At the r2SCAN meta-GGA level, an O atom (bonded to 1 In and 3 Zn; 2.57 Å from the defect) at an O vacancy (charge 0; the missing O was bonded to 2 In and 1 Zn; nearest metals Zn at 1.7 Å, In at 1.9 Å, In at 2.4 Å, Zn at 2.9 Å and Zn at 3.1 Å) in a-InGaZnO₄ cooled at a rate of 270 × 10¹² K/s (remark: such values missed their lab check; a learned potential made the glass) shows a quadrupole coupling C_Q of ¹⁷O of -2.66 MHz and a field-gradient asymmetry η of 0.79. According to r2SCAN ΔSCF on r2SCAN+rVV10 geometries, a surface Cu atom (bonded to 9 Cu, and to Co of the adsorbate; level with the adsorbate-free surface's top heavy atom) beside intact adsorbed CoCp(CO)2 on clean Cu(111) surface (θ = 1.14 nm⁻²) (remark: its lab check passed, but had no case like this) has a core-level Cu 2p3/2 binding energy (from the Fermi level, calibrated to one measured line) of 932.61 eV, a core-level Cu 2p3/2 binding-energy shift (relative to the substrate's own line) of -0.19 eV, an initial-state part of the Cu 2p3/2 shift (relative to the substrate's own line) of -0.31 eV and a final-state (screening) part of the Cu 2p3/2 shift (relative to the substrate's own line) of 0.12 eV.